{"formula": "Y2ZrZn intermetallic", "sg": "P4/mmm, #123", "xc": "r2SCAN meta-GGA", "optical reflectivity R at 450 nm [%]": 51, "optical reflectivity R at 550 nm [%]": 51, "optical reflectivity R at 633 nm [%]": 51, "optical reflectivity R at 650 nm [%]": 52}
{"formula": "HfNbMoZn intermetallic", "sg": "P4mm, #99", "xc": "r2SCAN meta-GGA", "optical reflectivity R at 450 nm [%]": 50, "optical reflectivity R at 550 nm [%]": 51, "optical reflectivity R at 633 nm [%]": 56, "optical reflectivity R at 650 nm [%]": 57}
{"formula": "strontium palladium aluminum silicide (SrPdAlSi2)", "sg": "I-4m2, #119", "xc": "r2SCAN meta-GGA", "optical reflectivity R at 450 nm [%]": 48, "optical reflectivity R at 550 nm [%]": 42, "optical reflectivity R at 633 nm [%]": 42, "optical reflectivity R at 650 nm [%]": 43}
{"formula": "Mg6GaSn2 intermetallic", "sg": "Immm, #71", "xc": "r2SCAN meta-GGA", "optical reflectivity R at 450 nm [%]": 70, "optical reflectivity R at 550 nm [%]": 52, "optical reflectivity R at 633 nm [%]": 43, "optical reflectivity R at 650 nm [%]": 41}
{"formula": "ScRhGa5 intermetallic", "sg": "P4/mmm, #123", "xc": "r2SCAN meta-GGA", "optical reflectivity R at 450 nm [%]": 53, "optical reflectivity R at 550 nm [%]": 59, "optical reflectivity R at 633 nm [%]": 57, "optical reflectivity R at 650 nm [%]": 57}
{"formula": "La4ScGa5 intermetallic", "sg": "P4/mmm, #123", "xc": "r2SCAN meta-GGA", "optical reflectivity R at 450 nm [%]": 60, "optical reflectivity R at 550 nm [%]": 62, "optical reflectivity R at 633 nm [%]": 60, "optical reflectivity R at 650 nm [%]": 61}
{"formula": "CuSbTe", "sg": "Pnma, #62", "xc": "r2SCAN+rVV10", "optical reflectivity R at 450 nm [%]": 45, "optical reflectivity R at 550 nm [%]": 41, "optical reflectivity R at 633 nm [%]": 43, "optical reflectivity R at 650 nm [%]": 42}
{"formula": "Ti2CuAl3 intermetallic", "sg": "R-3m, #166", "xc": "r2SCAN meta-GGA", "optical reflectivity R at 450 nm [%]": 48, "optical reflectivity R at 550 nm [%]": 53, "optical reflectivity R at 633 nm [%]": 54, "optical reflectivity R at 650 nm [%]": 55}
{"formula": "Y8CTe3S3", "sg": "R-3m", "xc": "r2SCAN+rVV10", "optical reflectivity R at 450 nm [%]": 29, "optical reflectivity R at 550 nm [%]": 36, "optical reflectivity R at 633 nm [%]": 39, "optical reflectivity R at 650 nm [%]": 41}
{"formula": "Nb3PTe3", "sg": "P63/m, #176", "xc": "r2SCAN meta-GGA", "optical reflectivity R at 450 nm [%]": 35, "optical reflectivity R at 550 nm [%]": 44, "optical reflectivity R at 633 nm [%]": 42, "optical reflectivity R at 650 nm [%]": 42}
{"formula": "silver gold germanide (AgAu8Ge2)", "sg": "C2/m, #12", "xc": "r2SCAN meta-GGA", "optical reflectivity R at 450 nm [%]": 60, "optical reflectivity R at 550 nm [%]": 68, "optical reflectivity R at 633 nm [%]": 73, "optical reflectivity R at 650 nm [%]": 74}
{"formula": "Nb4ZnB", "sg": "P4/mcc", "xc": "r2SCAN meta-GGA", "optical reflectivity R at 450 nm [%]": 55, "optical reflectivity R at 550 nm [%]": 58, "optical reflectivity R at 633 nm [%]": 59, "optical reflectivity R at 650 nm [%]": 59}